Calculated properties

Q: What does G0W0@r2SCAN give for TlSbSe2 (space group R3m) (start: r²SCAN)?
A: The least direct gap by G0W0 from r2SCAN is 0.47 eV and the excess of the least direct gap over the band gap by G0W0 from r2SCAN is 0.00 eV.
When TlSbSe2 (monoclinic, P21) is measured, the band gap is 0.82 eV (single crystal).

Q: What does G0W0@r2SCAN give for In2Ga4O9 (space group C2/m) (start: r²SCAN)?
A: The least direct gap by G0W0 from r2SCAN is 4.24 eV and the excess of the least direct gap over the band gap by G0W0 from r2SCAN is 0.03 eV.

Task: estimate the G0W0@r2SCAN result for K2TlAsS3 (space group Cm) (start: r²SCAN).
Answer: least direct gap by G0W0 from r2SCAN 3.76 eV and excess of the least direct gap over the band gap by G0W0 from r2SCAN 0.33 eV

Task: estimate the G0W0@r2SCAN result for RbSeO2F (space group P31).
Answer: least direct gap by G0W0 from r2SCAN 6.32 eV and excess of the least direct gap over the band gap by G0W0 from r2SCAN 0.00 eV